{"formula": "hcp Ru", "sg": "P63/mmc", "xc": "DFT-PBEsol", "density of states within about 0.2 eV of the Fermi level [states/eV per atom]": 0.749}
{"formula": "Ba2TiSnO6", "sg": "Fm-3m", "xc": "mBJ", "computed smallest direct gap [eV]": 3.744}
{"formula": "ordered Sc0.5In0.5N", "sg": "P4/mmm", "xc": "DFT-PBE", "remark": "without LO-TO splitting", "top optical phonon [cm-1]": 492}
{"formula": "In4BP5", "sg": "Cm", "case": "+2% biaxial strain in the (001) plane", "xc": "GFN1-xTB (tight binding)", "energy relative to the unstrained cell [meV/atom]": 5.900, "mean in-plane stress, positive in tension [GPa]": 2.014}
{"formula": "ordered Ge0.5Si2.5N4", "sg": "Pm", "case": "-2% biaxial strain in the (010) plane", "xc": "DFT-PBEsol", "volume [Å³/atom]": 10}
{"formula": "Cd3MnO4", "sg": "Pm-3m", "case": "-1.5% uniaxial strain along [001]", "xc": "DFT-PBEsol", "net moment [μB/atom]": 0.0}
{"formula": "ordered KBeAs0.5Sb0.5", "sg": "P-6m2", "xc": "DFT-PBE", "remark": "doubtful", "lowest optical phonon at the zone centre (negative if imaginary) [cm⁻¹]": 57.85}
{"formula": "ZrO2 (zirconium oxide)", "sg": "P42/nmc", "case": "at 7.5 GPa", "xc": "DFT (r2SCAN)", "remark": "doubtful", "hole mass (harmonic mean over directions) [m_e]": 1.150}
{"formula": "Hf5CN4", "sg": "R-3m", "case": "+3% biaxial strain in the (0001) plane", "xc": "WC", "density of states within about 0.2 eV of the Fermi level [states/eV per atom]": 0.305}
{"formula": "In3TeSeS", "sg": "Cm", "xc": "PBE+D3(BJ)", "hole mass (harmonic mean over directions) [m_e]": 0.220, "shear modulus (Hill average) [GPa]": 13.35, "Young's modulus (Hill average) [GPa]": 33.56, "Poisson's ratio (Hill average)": 0.257}
{"formula": "SrCaAsBr", "sg": "P4/mmm", "xc": "DFT-PBEsol", "energy of formation [eV/atom]": -1.5}
{"formula": "ZnSiN2 (zinc silicon nitride)", "sg": "P-6m2", "xc": "DFT-PBE", "lowest optical phonon at the zone centre (negative if imaginary) [cm⁻¹]": -477.3}
{"formula": "AuCu2", "sg": "Fd-3m", "case": "on the lattice of MgCu2", "xc": "DFT-PBEsol", "density of states within about 0.2 eV of the Fermi level [states/eV per atom]": 0.338}
{"formula": "ordered SnS1.5Se0.5", "sg": "P3m1", "xc": "PBE+D3(BJ)", "remark": "doubtful: the gap is so narrow that the bands may be inverted", "hole mass (harmonic mean over directions) [m_e]": 0.576}
{"formula": "HAlO2", "case": "ultrathin sheet, +2.4% uniaxial strain in its plane, at right angles to a shortest lattice vector", "xc": "DFT-PBE", "remark": "doubtful: the differences between the cells may be largely numerical noise or rounding", "hole mass (harmonic mean over directions) [m_e]": 0.756}
{"formula": "BaSnN2C2S2Cl2", "sg": "Pm", "case": "+0.8% biaxial strain in the (001) plane", "xc": "DFT-PBEsol", "lattice constant a [Å]": 5.825, "lattice constant b [Å]": 4.376, "lattice constant c [Å]": 8.528, "density [g/cm³]": 3.439, "mean distance to the nearest neighbour [Å]": 1.903, "shortest distance from Sn to its first shell of neighbours [Å]": 2.592}
{"formula": "MoSeTe", "case": "ultrathin sheet", "xc": "HSE06@PBE", "electron affinity [eV]": 3.3}
{"formula": "romarchite (tin(II) oxide)", "case": "-1.5% biaxial strain in the (001) plane", "experiment": "unstrained SnO (tetragonal, P4/nmm): a = 3.77 Å, density 6.446 g/cm³ (273 K)", "xc": "rev-vdW-DF2", "lattice constant a [Å]": 3.788, "lattice constant c [Å]": 4.906, "density [g/cm³]": 6.356, "mean distance to the nearest neighbour [Å]": 2.231, "shortest distance from Sn to its first shell of neighbours [Å]": 2.231, "longest distance from Sn to its first shell of neighbours [Å]": 2.231}
{"formula": "MgSnO2", "sg": "P21/m", "xc": "HSE06@PBE", "computed band gap [eV]": 2.7}
{"formula": "ZrSiO4 (zirconium(IV) silicate)", "sg": "Imm2", "case": "+2.4% shear strain between [100] and [001]", "xc": "DFT-PBE", "mean electron mass [m_e]": 0.68}
{"formula": "NbRuCo2", "sg": "P4/mmm", "xc": "DFT-PBEsol", "density of states within about 0.2 eV of the Fermi level [states/eV per atom]": 1.024, "mean Fermi velocity [10⁵ m/s]": 3.300, "Drude plasma energy (mean over directions) [eV]": 5.418, "Drude plasma energy (in the basal plane) [eV]": 5.183, "Drude plasma energy (along c) [eV]": 5.858, "resistivity times mean free path, ρλ (mean over directions) [10⁻¹⁶ Ω m²]": 6.378}
{"formula": "AlTaS2Se2", "case": "sheet", "xc": "PET-MAD-S 1.6 (machine-learned potential)", "energy of formation [eV/atom]": -1.0}
{"formula": "KNbO3", "sg": "Pm-3m", "case": "-1.2% uniaxial strain along [111]", "xc": "DFT (LDA)", "lowest optical phonon at the zone centre (negative if imaginary) [cm⁻¹]": -107.1}
{"formula": "Sc3RuC4", "sg": "Immm", "xc": "PET-OMat-S (machine-learned potential)", "energy of formation [eV/atom]": -0.5}